DFT results

reaction of [Ga(OH)$_3$(NH$_2$)]⁻ with HF in water to give [GaF(OH)$_3$]⁻ and NH$_3$, un-ionized molecules at 1 M in pure water, without explicit solvation
functional: r²SCAN-D4/SMD//B3LYP-D4
remark: checked against only a few measurements; the continuum hydrates HF too weakly; continuum solvation is poor at so high a charge
change in Gibbs energy on reaction at 25 °C: -105.8 kJ/mol

ScNi (Pm-3m)
functional: TASK
remark: not checked against measurements
ρ₀λ figure of merit in the constant-mean-free-path approximation: 7.18 ×10⁻¹⁶ Ω m²

bare Cu(111) surface, MoCl5 adsorbed on a full inhibitor layer of butylphosphonic acid (bound by BuPO3H2 → PC4H10O3* + ½ H2; 5.4 per nm²), in-plane cell area 1.48 nm²
functional: optB88-vdW//r²SCAN+rVV10
remark: not checked against measurements; the adsorbed precursor is ionized, so this holds only at about one per cell
E$_{ads}$ of the molecule (negative = bound): -0.97 eV

the gas-phase ion-pair formation e⁻ + WCl5 → WCl4⁺ + Cl⁻ + e⁻
functional: CCSD(T)//ωB97X-D3(BJ)
remark: not checked against measurements
E$_{th}$ (thermochemical, 0 K): 7.34 eV